Computed values

* clean P-terminated Si(001)-(2×1), neutral P atom on Si's site, 2.36 nm² cell: r2SCAN+rVV10 (remark: this method missed its lab check) energy of the atom in the second layer relative to the ninth layer 0.25 eV, segregation energy from the ninth to the third atomic layer (between the dimer rows), negative if favourable 0.26 eV, layer-9-to-layer-3 segregation energy, beneath-dimer-row position, negative values favour segregation -0.48 eV, E<sub>seg</sub>(9→4), inter-row site, negative = favourable 0.15 eV, E<sub>seg</sub>(9→4), site below a dimer row, negative = favourable -0.28 eV, segregation energy from layer 9 to layer 6, negative if favorable -0.03 eV
* the gas-phase dissociative electron attachment e⁻ + Mo(O)H → MoH⁻ + O: B2GP-PLYP-D3(BJ)//ωB97X-D3(BJ) (remark: not checked against measurements; a ground state's spin is unsure; spin-contaminated) E<sub>th</sub> (thermochemical, 0 K) 5.66 eV
* pristine NiAl (110) facet, O atom (bonded to C; O-C 1.14 Å; one of 2 alike) of intact adsorbed Ni(CO)4, coverage 1.08 per nm²: r2SCAN+rVV10 (remark: partly dissociated, with a bond stretched by over 18%; at best metastable, as a reacted form is lower) vertical distance above the highest heavy atom of the adsorbate-free surface 3.7 Å
* vapor-phase conversion of Pt(CH<sub>3</sub>)<sub>2</sub>(CO)<sub>2</sub> into PtH(CH<sub>3</sub>)<sub>2</sub>Cl(CO)<sub>2</sub> via HCl oxidative addition: ωB97M-V//ωB97X-D3(BJ) (remark: this method missed its lab check on transition metals' reaction enthalpies; the path may end in a higher isomer of the product) ΔH of reaction at 298 K 18.5 kJ mol⁻¹, free enthalpy of reaction Δ<sub>r</sub>G at 100 °C and 1 bar 72.1 kJ mol⁻¹, free enthalpy of reaction Δ<sub>r</sub>G at 200 °C and 1 bar 86.8 kJ mol⁻¹, free enthalpy of reaction Δ<sub>r</sub>G at 300 °C and 1 bar 101.5 kJ mol⁻¹, free enthalpy of reaction Δ<sub>r</sub>G at 400 °C and 1 bar 116.2 kJ mol⁻¹
* bare Cu(111) facet, reaction Et* → CH2=CH2* + H* (ligand's decomposition on a metal; following C2H6 → Et* + H), 0.88 nm² cell: transition-state theory on rev-vdW-DF2//r2SCAN+rVV10 log₁₀ of the first-order rate constant for barrier crossing at 100 °C, in s⁻¹ 4.4, log₁₀ of the first-order rate constant for barrier crossing at 200 °C, in s⁻¹ 6.1, log₁₀ of the first-order rate constant for barrier crossing at 300 °C, in s⁻¹ 7.3, log₁₀ of the first-order rate constant for barrier crossing at 400 °C, in s⁻¹ 8.2
* an isolated pair of neutral Na and Pt atoms, lowest electronic state found, head-on collision, by centre-of-mass energy: scalar-relativistic CCSD(T) (remark: not checked against measurements) closest-approach distance at 1000 eV 0.539 Å
* bare (110)-oriented tungsten surface, surface W atom (bonded to H and 10 W, and to C of the adsorbate; level with the adsorbate-free surface's top heavy atom; one of 2 alike) beside reacted EtI (split into C2H5 (on W) and I (on W)), coverage 0.88 per nm²: r2SCAN+rVV10 (remark: other products may be lower) internuclear distance of the tungsten-hydrogen bond 2.19 Å, W-W bond length (min) 2.66 Å, length of the longest tungsten–tungsten bond 3.17 Å, interatomic distance of the W-C bond (substrate to adsorbate) 2.30 Å
* a polycrystalline fcc Rh interconnect line with no liner, trench twice as deep as wide, 295 K, diffuse walls, grains as long as the conductor is wide: r2SCAN + a Boltzmann-Landauer line model (remark: not checked against measurements; some of the line model's inputs missed their lab checks; the functionals differ widely on the bulk resistivity) resistance per unit length for a 8 nm wide trench 984 Ω/μm, resistance per unit length for a 10 nm wide trench 548 Ω/μm, resistance per unit length for a 15 nm wide trench 195 Ω/μm, resistance per unit length for a 20 nm wide trench 95.9 Ω/μm, resistance per unit length for a 50 nm wide trench 11.5 Ω/μm
* Si-doped, O-deficient polar orthorhombic Pca2_1 ZrO<sub>2</sub> with Si on 6.25% of cation sites and uncompensated vacancies on 3.12% of O sites, stress-free, one quasi-random Zr30Si2O62 cell, uniform polarization reversal with oxygen crossing the cation planes, through Pbcm: DFT (PBEsol) (remark: not checked against measurements) polarization switching barrier 177.1 meV per formula unit, reaction energy of polarization switching, E<sub>final</sub> − E<sub>initial</sub>, without dopant rearrangement 39.5 meV per formula unit, half the switched polarization along c 74.4 μC cm⁻²
* 0.25 ML O(fcc)/Ir(111)-(2×2), O atom (bonded to H and C, and to Ir of the surface; donating an H bond to O) of intact adsorbed EtOH, coverage 0.98 per nm²: PBEsol ΔSCF on r2SCAN+rVV10 geometries (remark: not checked against measurements) core-level O 1s binding-energy shift (relative to O bonded to H and C in gaseous EtOH, after adding the adsorbate-free surface's work function) -0.36 eV
* PbNb3S6 (space group P63/mcm), r2SCAN structure: DFT (PBEsol) areal ballistic conductance for transport normal to the (0001) plane 0.0540 ×10¹⁵ S/m², areal ballistic conductance for transport normal to the (10-10) plane 0.244 ×10¹⁵ S/m², areal ballistic conductance for transport normal to the (11-20) plane 0.245 ×10¹⁵ S/m², areal ballistic conductance for transport normal to the (10-11) plane 0.232 ×10¹⁵ S/m²
* wurtzite AlN carrying Be on the cation sublattice at 2.08% site occupancy and O on the anion sublattice at 2.08% site occupancy, stress-free, one quasi-random Al47BeN47O cell, uniform polarization reversal through the layered hexagonal structure: r2SCAN meta-GGA (remark: not checked against measurements) polarization switching barrier 234.6 meV per formula unit, reaction energy of polarization switching, E<sub>final</sub> − E<sub>initial</sub>, without dopant rearrangement 0.0 meV per formula unit, half the switched polarization along c 134.4 μC cm⁻²
* amorphous SiO2 with 4.1 OH per nm², 1,2-ethanedithiol adsorbed, 1.45 nm² cell: HSE06-D3(BJ)//r2SCAN+rVV10 (remark: not checked against measurements; one patch of a glass that a learned potential made; the slab has a lower form) ΔE<sub>ads</sub> for the molecularly adsorbed state (negative = stable) -1.02 eV
* the aqueous cleavage of the Si-H bond of SiH2(SiH3)-H (a cluster model of silicon) by OH⁻, 3 further explicit waters, etchant at 1 mol/L, an alternative to the lowest path found, associative path: ωB97M-V/C-PCM//B3LYP-D4 (remark: this method missed its lab check) free energy of activation ΔG<sub>act</sub> (25 °C, max. rise from reactants or any prior minimum) 76.2 kJ mol⁻¹
* I-covered IrAl(110) surface with Al/Ir termination (atomic I adlayer), 1.02 nm² cell: RPBE//rev-vdW-DF2 (remark: not checked against measurements) integral formation energy per adsorbate at 1.0 nm⁻², referred to gaseous I2 -1.33 eV, integral formation energy per adsorbate at 2.0 nm⁻², referred to gaseous I2 -1.40 eV, integral formation energy per adsorbate at 2.9 nm⁻², referred to gaseous I2 -1.38 eV, integral formation energy per adsorbate at 3.9 nm⁻², referred to gaseous I2 -1.41 eV, integral formation energy per adsorbate at 4.9 nm⁻², referred to gaseous I2 -1.22 eV, integral formation energy per adsorbate at 5.9 nm⁻², referred to gaseous I2 -1.11 eV
* indium atom replacing tin in a free-standing 1T-SnSe<sub>2</sub> monolayer: HSE06 hybrid DFT (remark: the defect holds the carrier little better than the perfect sheet does; such values missed their lab check) ε(2+/+) − E<sub>v</sub> -0.24 eV, E<sub>c</sub> − ε(2+/+) 1.76 eV, vacuum-referenced (+2/+1) charge transition level -6.82 eV
* H adsorbed on the Si-terminated (112) surface of tetragonal MoSi<sub>2</sub> with 16.9 preadsorbed F atoms per nm², 1.24 nm² cell: optB88-vdW//rev-vdW-DF2 (remark: the same calculation in rev-vdW-DF2 missed its lab check on clean surfaces; the surface itself rearranges; may include a further rebuilding of the surface) ΔE<sub>form</sub>, H<sub>2</sub>(g) reference 0.01 eV, adsorption energy difference from the bare surface (positive if weaker) 0.54 eV
* gas-phase reaction e + SnHCl<sub>2</sub> → SnCl<sub>2</sub> + H⁺ + 2e: r2SCAN-D4//ωB97X-D3(BJ) (remark: not checked against measurements) E<sub>th</sub> (thermochemical, 0 K) 14.73 eV
* extra Ga atom in fluorosilicate glass (SiOF) with 7% F, charge +1, mean over cells: r2SCAN meta-GGA (remark: the glass is a bond-switching model) Bader atomic charge of Ga at the migration starting point 0.91 e, total spin moment at the initial state (IS) of the hop 0 μB, NN distance of Ga (initial state, IS, of the migration path) 2.54 Å, distortion energy of the amorphous matrix in the initial state of migration 0.28 eV
* bare C54-TiSi2(001), C atom (bonded to H, 2 C and Co, and to Ti of the surface; C-C 1.43 Å, C-Co 2.16 Å, C-surface Ti 2.33 Å) of intact adsorbed CoCp2, coverage 0.64 per nm²: RPBE ΔSCF on r2SCAN+rVV10 geometries (remark: its lab check passed, but had no case like this; the thin slab distorts; the surface is metastable, as it has a lower form; partly dissociated, with a bond stretched by over 18%) C 1s core-electron binding energy (CEBE) from E<sub>F</sub> on a scale anchored to one measured line 284.59 eV
* aqueous cleavage of the Si-O bond of Si(OH)3-OGe(OH)3 (a cluster model of SiGe's oxide) by water (helped by H3PO4), 3 further explicit waters, etchant at 1 mol/L, associative path: B3LYP-D4/C-PCM (remark: this method missed its lab check) rise in G at 25 °C evaluated between the same two points as the ωB97M-V barrier 71.3 kJ mol⁻¹
* SiIN(C(CH<sub>3</sub>)(NCH<sub>3</sub>))(CH<sub>3</sub>) adsorbed on Co/Si-terminated CoSi(100): rev-vdW-DF2 (remark: an adsorbate has partly split; close to its periodic image, so may depend on the cell's size) net Bader charge of the adsorbate -0.02 e, adsorption-induced work function change at a coverage of one adsorbate per 1.17 nm² -1.05 eV, highest harmonic wavenumber of the adsorbate 3082 cm-1
* gas-phase reaction SiH2Cl2 → SiH2Cl + Cl: r2SCAN+rVV10//PBE0-D3(BJ) (remark: not checked against measurements) molar reaction enthalpy at 298 K 451.6 kJ mol⁻¹
* •Ga≡N3 defect near the interface of SiO<sub>2</sub> on polar-face Al<sub>0.25</sub>Ga<sub>0.75</sub>N, 0.5 Å into the Al0.25Ga0.75N from interface 1, the metal face, (0001), of Al0.25Ga0.75N against SiO2: HSE06 hybrid DFT (remark: one site in one model; this method missed its lab check) isotropic 69Ga hyperfine splitting constant of the atom bearing the most spin density, in the 0 charge state 3709.7 MHz
* amorphous In-Ga-Zn-O (In:Ga:Zn = 4:1:1), In atom (neighbours O at 2.11, 2.11, 2.12, 2.14 and 2.22 Å; nearest metal In at 3.25 Å; 2.69 Å from the defect) at interstitial H (charge 0; as H on metal; nearest metals Zn at 1.7 Å, In at 2.5 Å, In at 2.7 Å, Zn at 2.9 Å and In at 3.1 Å): LAK on r2SCAN geometries (remark: a learned potential made the glass; the structure isn't a minimum in HSE06; the isotropic part lacks core polarization; this form is never the stable one in HSE06) isotropic part of the ¹¹⁵In hyperfine tensor -75.6 MHz, smallest-magnitude principal value of the ¹¹⁵In hyperfine tensor -73.2 MHz, A<sub>mid</sub>(¹¹⁵In) (hyperfine principal value of intermediate magnitude) -74.9 MHz, largest-magnitude eigenvalue of the In-115 hyperfine matrix -78.7 MHz
* (10-10)-oriented 180° domain wall in SiC with the wurtzite structure, the zigzag inversion boundary IDB*, at -2% biaxial strain across the polar axis: HSE06 on r2SCAN+rVV10 geometries (remark: not checked against measurements) wall energy 532.9 mJ/m², areal energy barrier for rigid domain-wall motion by one step 1128.6 mJ/m²
* amorphous In-Ga-Zn-O (In:Ga:Zn = 2:2:1), 28 Ga atoms, defect-free, quenched sample 5: r2SCAN meta-GGA (remark: not checked against measurements; a learned potential made the glass) atom-to-atom spread (1σ) of the initial-state Ga 1s shift 0.25 eV, min. Ga 1s ΔE<sub>B</sub> (initial state, vs. mean) -0.39 eV, largest upward shift of the Ga 1s core-level binding energy from its site-averaged value (initial-state model) 0.49 eV
* single Al atom on S-deficient freestanding monolayer 1T-HfS<sub>2</sub>, with a closest pair of S atoms removed from the top and bottom surfaces: HSE06+rVV10 on r2SCAN+rVV10 geometries (remark: the same calculation in r2SCAN+rVV10 missed its lab check) E<sub>ads</sub> at the most favorable site, referenced to the isolated atom, positive for binding 2.94 eV, energy at the penetration transition state, referenced to the free atom -2.20 eV, energy change from an adatom on the pristine sheet to the most stable site -0.58 eV, transition-state energy for passing through the sheet, relative to an adatom on the pristine sheet 0.15 eV
* single copper adatom on tantalum (110) subjected to 1.5% in-plane biaxial compression: RPBE (remark: not checked against measurements) hopping barrier along the easiest diffusion direction 0.275 eV
* HfO<sub>2</sub> in the tetragonal P42/nmc structure with Y replacing 12.5% of the cations, charge-balanced by vacancies on 3.12% of the O sites, clamped to the polar phase's (001) plane at 0% biaxial strain, in its own lowest orientation, one quasi-random Hf28Y4O62 cell: r2SCAN meta-GGA (remark: not checked against measurements; the tetragonal cell is distorted, and is tetragonal only on average) min(a<sub>pc</sub>, b<sub>pc</sub>, c<sub>pc</sub>) 5.069 Å, intermediate pseudocubic lattice parameter 5.119 Å, maximum pseudocubic lattice parameter 5.261 Å
* gaseous IrMe(CO)3, name: tricarbonyl(methyl)iridium: PBE0-D3(BJ)//ωB97X-D3(BJ) (remark: not checked against measurements) vertical IP 8.55 eV, IE_ad 8.47 eV, vertical electron affinity (VEA) 1.16 eV, adiabatic electron affinity 1.37 eV, vertical photodetachment energy of the anion 1.45 eV
* amorphous In-Zn-O with In:Zn = 2:1, In atom (neighbours O at 2.11, 2.14 and 2.19 Å; H at 1.91 Å; nearest metal Zn at 3.06 Å; 1.91 Å from the defect) with the most spin in its sphere at an O vacancy holding one H (charge 0; as H on metal; the missing O was bonded to 3 In; nearest metals In at 2.0 Å, In at 2.0 Å, In at 2.7 Å, In at 3.4 Å and In at 3.5 Å): r2SCAN meta-GGA (remark: a learned potential made the glass; it may ionize in a larger cell; this form is never the stable one in HSE06) N<sub>s</sub>↑ − N<sub>s</sub>↓ in the atom's PAW sphere 0.080 electrons, p-orbital spin population in the atom's PAW sphere 0.087 electrons, l = 2 spin population in the atom's PAW augmentation sphere 0.002 electrons